In4P3Bi in P-43m was studied in PET-OMat-S+D3(BJ) (machine-learned potential), where its mean lattice thermal conductivity at 300 K equals 6.790 W/(m K) and its mean lattice thermal conductivity at 300 K with a single isotope of each element equals 6.804 W/(m K).